First-principles data

compound	symmetry	system	method	remark	result
ScGa3Al3N7	R3m, No. 160	Si_Ga defect (site 1 of 3), 8.33% Si doping	BEEF-vdW	-	computed largest spacing between adjacent energy levels near the Fermi level 1.381 eV; computed energy of the lowest unoccupied state relative to the highest occupied state 0.000 eV
Ba3Bi4O12	Im-3, No. 204	Bi_i⁰ defect, 38-site supercell, all Δμ = 0 relative to the elemental phases	HSE06	doubtful: it includes the strain energy of another functional's geometry	formation energy E_f -2.65 eV
CsScCdCl6	P312, No. 149	V_Cl⁰ defect, 27-site supercell, all Δμ = 0 relative to the elemental phases	MACE-MPA-0+D3(BJ) (machine-learned potential)	-	formation energy E_f 2.92 eV
Ca2CrNbO6	P21/c, No. 14	V_Nb⁰ defect, supercell of 40 atoms	r2SCAN	not the ground state; doubtful	computed largest spacing between adjacent energy levels near the Fermi level 0.293 eV